DFT results

MoRe2Ti3 in Cmmm, (151) slab
functional: r²SCAN
surface energy: 2.8 J/m2

Mn3CoSi4 in R3, (11-23) surface
functional: r²SCAN
surface energy: 1.8 J/m2

Na2SbTl in Fm-3m, (331) slab
functional: r2SCAN+rVV10
surface energy: 0.5 J/m2

As4Ba3Bi in Immm, (010) slab
functional: r2SCAN+rVV10
remark: perhaps lowered by a distortion
surface energy: 0.6 J/m2

NaGe2N3 in Cmc21, (110) surface
functional: r2SCAN+rVV10
surface energy: 1.4 J/m2

Hf3GaC2 in P63/mmc, (0001) surface
functional: r²SCAN
surface energy: 2.2 J/m2

Se2TeY2 in Pnma, (100) slab
functional: r2SCAN+rVV10
surface energy: 0.6 J/m2

NaTl-type LiZn, (110) slab
functional: GGA-PBEsol
surface energy: 1.0 J/m2

brownmillerite barium indate, (010) slab
functional: r2SCAN+rVV10
surface energy: 1.2 J/m2

Co2Fe8Ga in C2/m, (310) slab
functional: r²SCAN
surface energy: 2.5 J/m2

Ho2Ir3Ru in P63/mmc, (20-23) slab
functional: r²SCAN
surface energy: 2.2 J/m2

Bi2O6S in P21/c, (102) slab
functional: r²SCAN
surface energy: 0.4 J/m2

CaNbO4 in P21/c, (21-2) slab
functional: r²SCAN
surface energy: 0.9 J/m2

CrB-type tantalum monoboride, (111) slab
functional: r2SCAN+rVV10
surface energy: 3.7 J/m2

orthorhombic potassium sulfocyanate, (012) slab
functional: r²SCAN
surface energy: 0.2 J/m2

Nb3Mo7 in C2/m, (31-1) surface
functional: r2SCAN+rVV10
surface energy: 3.5 J/m2